Computed values

When the reaction N-H* + Hf(NEtMe)4 → N-Hf(NEtMe)3* + HNEtMe (first ligand exchange) on TiN(111) surface with every next-layer N site occupied by NH (0.93 nm² simulation cell) is calculated with r²SCAN+rVV10 (remark: crowded by its periodic images), the TS distance between the H and N atoms that become bonded is 1.15 Å, the TS distance between the Hf and N atoms that become bonded is 3.26 Å, the d(N–H) at the TS (bond cleaved) is 1.47 Å, the d(Hf–N) at the TS (bond cleaved) is 2.20 Å and the lower limit of the transition-state imaginary frequency is 41 1/cm.
When a wurtzite Al0.86Sc0.14N(0001) slab between two MoSi2(110) contacts held at equal potential (8 cation planes thick, ordered alloy with zigzag chains of the rarer cation, tetragonal MoSi2 strained to fit the film, abrupt single-domain model) is calculated with r²SCAN+rVV10 (remark: not checked against measurements; the electrode is strained by up to 7.5%; an electrode reconstructed), the P_z(film center)/P_z(bulk) is 101 %.
When the F adatom on C-precovered, Al-terminated Al3Ta(110) (9.3 C/nm²) (periodic surface cell of 1.4 square nanometres) is calculated with optB88-vdW//rev-vdW-DF2 (remark: the same calculation in rev-vdW-DF2 missed its lab check on clean surfaces; the surface itself rearranges; the layer rearranges into a lower form than its reference; the search may have missed a lower arrangement of the layer; may include a further rebuilding of the surface), the adsorption energy E_ads (negative = bound) is -6.82 eV and the adsorption energy relative to that on the clean surface (positive = destabilized) is -1.23 eV.
We ran optB88-vdW//rev-vdW-DF2 on Al(C2H5)3 adsorbed on Al/Cu-terminated θ-CuAl2(101) (remark: the same calculation in rev-vdW-DF2 missed its lab check on binding energies; some starts fell apart, so it may be short-lived) and found that its ΔG_ads (harmonic approximation, 200 °C, 10 Pa) is 0.15 eV, its ΔG_ads (harmonic approximation, 300 °C, 10 Pa) is 0.43 eV and its ΔG_ads (harmonic approximation, 400 °C, 10 Pa) is 0.70 eV.
We ran PBE0-D3(BJ)//ωB97X-D3(BJ) on an intermediate in the gas-phase ligand-exchange reaction ScBr3 + BCl3 → ScBr2Cl + BBrCl2 (on the singlet surface, new bonds made with the old ones still present) (remark: not checked against measurements) and found that its relative enthalpy at 298 K (vs. separated reactants) is -55.9 kJ/mol.
When a Zn atom (with a share of the trapped electrons; neighbours O at 1.94, 1.96 and 2.25 Å; nearest metal Zn at 2.42 Å; 1.64 Å from the defect) at an O vacancy (charge 0; the missing O was bonded to 2 Ga and 2 Zn; nearest metals Zn at 1.6 Å, Zn at 1.6 Å, Ga at 1.9 Å, Ga at 2.5 Å and Ga at 3.5 Å) in amorphous Ga-Zn mixed oxide with a molar Ga-to-Zn ratio of 2:1 is calculated with HSE06 ΔSCF on r²SCAN geometries (remark: not checked against measurements; a learned potential made the glass), the ΔBE(Zn 2p) relative to the Zn mean in the defect-free film is 0.30 eV.
We ran HSE06 on r²SCAN geometries on bulk ZnTe (F-43m) in which Cu substitutes for 6.25% of the Zn (N_Cu = 1.1×10²¹ cm⁻³) (periodic doping, neutral charge state, lattice vectors held at pristine r2SCAN+rVV10 values, SOC off) (remark: this method missed its lab check) and found that its doping-induced increase in optical bandgap is 0.316 eV, its free-hole optical mass m_opt is 0.536 mₑ and its unscreened Drude plasma energy is 1.69 eV.
We ran HSE06 on Al on Si's site next to B on Si's site in HfSiO4 (space group I41/amd) (charge -1, spin 1/2, about Cs symmetry, nucleus: Al with 4 O at 1.72 to 1.73 Å, part of the defect, 3.2 Å from the atom with the most spin) (remark: the isotropic part lacks core polarization) and found that its ²⁷Al isotropic hyperfine coupling constant is -1.32 MHz and its b(²⁷Al) = (A_∥ − A_iso)/2 is 0.48 MHz.
We ran GGA-PBEsol on the band of the Si-O stretch of O bonded to In and Si (one mode per cell) at the reacting site after the step In-O-H* + HfCl4 → In-O-HfCl3* + HCl (earlier: InMe3 binds at O-H and loses Me as CH4, then H2O replaces the grafted group's Me with OH, releasing CH4 (twice)) on hydroxylated α-cristobalite SiO2(101) (single silanols, 4.9 OH/nm²) (slab model with a cell area of 1.6 nm²) (remark: not checked against measurements; another conformer than in r2SCAN+rVV10; the product may have lower forms; rough, from few k-points) and found that its total in-plane IR intensity per cell (both components added) is 110 km/mol.
We ran r²SCAN on an In atom (with a share of the trapped electrons; neighbours O at 2.08, 2.18 and 2.22 Å; nearest metal Zn at 2.97 Å; 5.04 Å from the defect) at an O vacancy holding one H (charge -1; as H on metal; the missing O was bonded to 1 In and 2 Zn; nearest metals Zn at 1.7 Å, Zn at 1.9 Å, In at 2.1 Å, Zn at 3.3 Å and Zn at 3.5 Å) in amorphous In-Zn mixed oxide with a molar In-to-Zn ratio of 1:1 (remark: such values missed their lab check, which had only other elements; a learned potential made the glass; it may ionize in a larger cell; metals trap two of the electrons, and in HSE06 such forms are almost never as stable as charge +1; the sign means little, as η is near 1) and found that its ¹¹⁵In nuclear quadrupole coupling constant (C_Q) is 268 MHz and its η (EFG) is 0.96.
We ran RPBE on S diffusion along the (20-21)[1-210] symmetric tilt grain boundary in hcp Ru (remark: the same calculation in r2SCAN missed its lab check) and found that its energy of the segregated solute minus that at its most stable site in bulk Ru is -1.43 eV.
We ran r²SCAN on HSE06 geometries on the gallium–gallium complex (GaAl–GaAl) in alpha-Al2O3 (space group R-3c, rhombohedral) (charge -1, spin 1/2, about C1 symmetry, nucleus: O with 3 Al at 1.81 to 1.92 Å and 1 Ga at 2.00 Å, 2.0 Å from the atom with the most spin) (remark: this charge is never the stable one; in a test radical the isotropic part was over 25% off the all-electron value) and found that its a_iso(¹⁷O) is -167 MHz and its anisotropic part b of the ¹⁷O hyperfine interaction (A∥ = a_iso + 2b) is -15.8 MHz.
When the surface reaction CF3CHO_ads → CF3CO_ads + H_ads on Ir(111) with 2.9 × 10¹⁴ cm⁻² of preadsorbed I (periodic surface cell of 1.03 square nanometres) is calculated with rev-vdW-DF2 (remark: not checked against measurements), the reaction energy for separately adsorbed reactants and products is -0.51 eV.
When the reaction Si-C + HCl → Si-Cl + H-C of one molecule with one Si-C bond in silicon oxycarbide (amorphous, 9 at% C, 0 at% H, model formula Si42C10O64) (attack at Si bearing 2 O and 2 C, at one 1.97 Å bond selected for a low-energy TS, leaving C attached to 4 Si with its other bonds at 84°, 104° and 129° to this one) is calculated with r²SCAN+rVV10 (remark: the glass is a bond-switching model), the ZPE correction to the energy of the unreacted molecule next to the bond (relative to the free gas and bare glass) is 0.05 eV, the change in zero-point energy from the isolated gas molecule and empty glass to the transition state is -0.01 eV and the change in zero-point energy on reaction (from the free molecule and the empty glass) is 0.16 eV.
We ran ωB97M-V/SMD//B3LYP-D4 on the aqueous cleavage of the Ge-Ge bond of Ge(OH)-Ge at a corner of a ten-atom cage cut from germanium and capped with H, as on a (111) face (a cluster model of germanium) by F⁻ (explicit solvation by 3 extra waters, 1 molar etchant, direct channel, not via an adduct) (remark: this method missed its lab check; no saddle was found, so a constrained structure stands in for it) and found that its electronic energy of the first transition state relative to the separated reactants (Ge-F forms and Ge-Ge breaks) is 42.4 kJ/mol.
When Ga on Al's site next to Zr on Al's site in wurtzite AlN (space group P63mc) (charge 0, spin 1/2, about Cs symmetry, nucleus: N with 3 Al at 1.85 to 1.87 Å and 1 Zr at 2.14 Å, 2.14 Å from the atom with the most spin) is calculated with DD-PBE0 on HSE06 geometries (remark: the sign means little, as η is near 1), the C_Q(¹⁴N) is 0.59 MHz.